With r²SCAN+rVV10, we obtain for NaSrAuSe2 in P2/c a distance to the next valence band of 0.20 eV. With r2SCAN meta-GGA, we obtain for Mg8Au2Ge in Immm, no. 71 an absorption of a small sphere in water (400 to 700 nm) of 10 μm²/μm³ and an absorption of a small sphere in water (700 to 1350 nm) of 5.3 μm²/μm³. With r²SCAN+rVV10, we obtain for ordered FrI0.5Br0.5 in R-3m, no. 166 an energy above hull of 58 meV/atom, a density of 4.96 g/cm³ and a formation energy with spin-orbit coupling of -1.805 eV/atom. With r2SCAN meta-GGA, we obtain for Sc2RuBi in P4/mmm a permittivity at 633 nm (ε1) of -0.78 and a permittivity at 633 nm (ε2) of 20. Calculations on Y5Co5Ga in Cmcm, no. 63 with r2SCAN meta-GGA yield an elastic constant (C44) of 29.2 GPa, an elastic constant (C55) of 28.6 GPa and an elastic constant (C66) of 31.9 GPa. Calculations on NaBaSbSe3 in P21/c, no. 14 with r²SCAN+rVV10 yield a nearest neighbours (Sb–Se) of 2.56 Å, a nearest neighbours (Na–Se) of 2.88 Å and a nearest neighbours (Ba–Se) of 3.24 Å. Calculations on RbLaHgSe3 in Cmcm, no. 63 with r²SCAN+rVV10 yield a field gradient Vzz (Rb) of -0.31 ×10²¹ V/m², a field gradient's asymmetry (Rb) of 0.51, a quadrupole coupling size (Rb) of 0.989 MHz, a highest NQR line (Rb) of 0.516 MHz, a field gradient Vzz (La) of 4.74 ×10²¹ V/m² and a field gradient's asymmetry (La) of 0.54. With r²SCAN+rVV10, we obtain for yttrium(III) sulfide in R-3c, no. 167 a distance to the next valence band of 0.00 eV.